Calculated properties

α-AlF3(01-12) with one added AlF3 unit, reaction Al* + 3 F* + 2 PMe3(g) → AlF3(PMe3)2(g) at the added Al atom (originally bonded to 5 F), 1.92 nm² cell by HSE06-D3(BJ)//r2SCAN+rVV10 (remark: not checked against measurements) → total reaction energy per atom removed 0.89 eV
ZnF₂ (110) surface, reaction Zn* + 2 F* + SiI4(g) → Zn vacancy + ZnFI(g) + SiFI3(g) at a top Zn atom (originally bonded to 5 F), in-plane supercell area: 1.65 nm2 by RPBE//r2SCAN+rVV10 (remark: r2SCAN+rVV10 missed its lab check on which materials etch) → total reaction energy per atom removed 0.45 eV
fluorinated β-Ga₂O₃(010) with 11.6 F/nm², reaction Ga* + 3 F* + HNMe2(g) → Ga vacancy + GaF2(NMe2)(g) + HF(g) at a top Ga atom (originally bonded to 3 F and 2 O), in-plane supercell area: 1.37 nm2 by ωB97M-V//r2SCAN+rVV10 (remark: r2SCAN+rVV10 missed its lab check on which materials etch; the surface is metastable, as it has a lower form) → total reaction energy per atom removed 5.12 eV
LaF₃ (0001) surface, reaction La* + 3 F* + 2 SiBr4(g) → La vacancy + LaFBr2(g) + 2 SiFBr3(g) at a top La atom (originally bonded to 9 F), in-plane supercell area: 1.33 nm2 by ωB97M-V//r2SCAN+rVV10 (remark: r2SCAN+rVV10 missed its lab check on which materials etch) → total reaction energy per atom removed 5.34 eV
bulk CoCl2 (R-3m), etch reaction CoCl2(s) + 2 HI(g) → CoI2(g) + 2 HCl(g) by RPBE//r2SCAN+rVV10 (remark: only r2SCAN+rVV10 has a lab check's verdict) → total reaction energy per atom removed 0.33 eV
δ-ZnCl2(100), reaction Zn* + 2 Cl* + pyridine(g) → Zn vacancy + ZnCl2(py)(g) (py = pyridine) at a top Zn atom (originally bonded to 4 Cl), 1.82 nm² cell by HSE06-D3(BJ)//r2SCAN+rVV10 (remark: not checked against measurements) → total reaction energy per atom removed 1.47 eV
GaF₃(011̄2) surface at its five-coordinated site, reaction Ga* + 3 F* + HCl(g) → Ga vacancy + GaF2Cl(g) + HF(g) at a top Ga atom (originally bonded to 5 F), in-plane supercell area: 2.01 nm2 by rev-vdW-DF2//r2SCAN+rVV10 (remark: r2SCAN+rVV10 missed its lab check on which materials etch) → total reaction energy per atom removed 3.33 eV
LiF (100) surface, reaction Li* + F* + Ga(NMe2)3(g) → Li vacancy + Li(NMe2)(g) + GaF(NMe2)2(g) at a top Li atom (originally bonded to 5 F), in-plane supercell area: 1.18 nm2 by r2SCAN+rVV10 (remark: this method missed its lab check on which materials etch) → total reaction energy per atom removed 5.16 eV